First-principles data

Crystal	Space group	System	Functional	Remark	Result
Cl at the Σ3 (111)[1-10] symmetric tilt grain boundary in bcc W	-	interstitial, 5.75 solute atoms per nm²	DFT (r2SCAN)	-	minimum Cl–W separation 2.35 angstrom; net Bader charge of the Cl solute atom -0.97 e; increase in normal expansion over the pure, solute-free grain boundary 0.51 angstrom
bare Ru(0001)	-	band of the torsion of CH3 bonded to three Ru (mixed with the rock of CH3 bonded to three Ru; one mode per cell) at the reacting site after the step InMe3 → InMe2* + Me*, 1.0 nm² cell	r²SCAN+rVV10	such values missed their lab check in r2SCAN+rVV10; the product may have lower forms	harmonic frequency ω 473 cm⁻¹; ω_harm (D in place of H) 335 cm⁻¹
alpha-quartz SiO2	P3_221, No. 154	Ag dopant on a Si site, net spin moment: 2 μB for charge +1, 1 μB for charge 0	DFT (r2SCAN)	the same atoms are lower as another defect; one charge would lose its carrier to a band; such values missed their lab check	effective phonon energy ħΩ in charge state +1, along the +1/0 configuration coordinate 12 meV; Franck–Condon relaxation energy in charge state 0 after a vertical transition from charge state +1 0.64 eV; Huang–Rhys factor for lattice relaxation after the charge-state change +1 → 0, evaluated in charge state 0 23; effective phonon energy ħΩ in charge state 0, along the +1/0 configuration coordinate 15 meV; emission FWHM at 0 K for electron capture in charge state +1 0.50 eV
molybdenite (MoS2)	P6_3/mmc, No. 194	pair made of a F dopant on a S site and a N dopant on a S site, 2H polytype, at the measured lattice, charge -1, Cs symmetry, atom: the defect's N, with 3 Mo as neighbours	DFT (r2SCAN)	-	maximum eigenvalue of the atom's 3×3 on-site Hessian block (all other atoms frozen) 17.1 eV/Å²; intermediate principal value of the onsite force-constant tensor Φii (all other atoms clamped) 16.9 eV/Å²; self-force constant along the softest principal axis with the rest of the lattice frozen 14.1 eV/Å²